Simulation summary

CuZr in No. 221, +3% biaxial strain parallel to (111), zero out-of-plane strain by PBE (remark: doubtful) -> density of states within about 0.2 eV of the Fermi level 1.230 states/eV per atom
Ti₂Si₃C₅ in No. 160, under uniaxial strain of +1.6% in the [11̄00] direction by r²SCAN -> energy relative to the unstrained cell 3.002 meV/atom, uniaxial stress, positive in tension 5.350 GPa
Al₄Zr₃C₆ in No. 166 by r²SCAN -> density of states within about 0.4 eV of the Fermi level 0.138 states/eV per atom
PtNi₂Cu₄ in No. 160 by PET-OMat-S (machine-learned potential) (remark: without LO-TO splitting) -> top optical phonon 279 cm⁻¹
GaAlNP in Pmm2, +1% biaxial strain in the (001) plane by AM05 (remark: doubtful) -> density of states within about 0.2 eV of the Fermi level 0.032 states/eV per atom
Fe3Al3S4O4 in R3m by PET-OMat-S (machine-learned potential) -> lowest optical phonon at the zone centre (negative if imaginary) 69.29 cm⁻¹
SnPt₂WS₈ in No. 8 by LDA (remark: doubtful: it includes the strain energy of another functional's geometry) -> energy of formation -0.45 eV per atom
CoNiSi4 in P4/mmm, at 1.5 GPa by LDA -> lowest optical phonon at the zone centre (negative if imaginary) 189.3 cm⁻¹
Na₂LiS₃ in No. 38, (001) in-plane biaxial strain of -1% by PBEsol -> mean electron mass 0.32 electron masses
Mg2SSe in P-4m2 by HSE06 -> theoretical band gap 3.84 eV
MgPb₂Zn₃Se₆ in No. 157 by PET-OMat-S+D3(BJ) (machine-learned potential) -> energy of formation -0.56 eV per atom
TaSnSe₄, freestanding sheet, uniaxial strain of -1.5% parallel to the shortest primitive vector by PBE -> work function 5.21 eV
ZrCoGa₄ in No. 63 by PBE -> largest spin moment on one atom 0.000 μB
PtSi (platinum silicide) in No. 221, using the CoSi cell parameters by PBEsol -> mean distance to the nearest neighbour 2.384 Å, mean distance from the Pt site to its 8 nearest neighbours 2.384 Å
Hf₅ZrN₆ in No. 10, +2% biaxial strain parallel to (001), zero out-of-plane strain by r²SCAN -> density of states within about 0.4 eV of the Fermi level 0.291 states/eV per atom, energy relative to the unstrained cell 17.65 meV/atom, mean in-plane stress, positive in tension 12.00 GPa
Pt₃LiPd in No. 8 by PBEsol -> theoretical band gap 0.00 eV